First-principles data

We ran DD-PBE0 on r²SCAN geometries on an W atom dissolved interstitially in amorphous Ta3N5 (total charge +6, sample mean over the set of cells) (remark: not checked against measurements; a learned potential made the glass; a saddle is unconfirmed; a lower path may be missing; the glass settles at the lowest site, which raises the barrier) and found that its activation barrier for moving 10 Å from the ground-state site is 8.04 eV.
We ran DFT-r2SCAN on an Al atom dissolved interstitially in amorphous Y2Si2O7 (total charge +3, sample mean over the set of cells) (remark: not checked against measurements; a learned potential made the glass; a lower path may be missing) and found that its activation barrier for moving 10 Å from the ground-state site is 3.41 eV.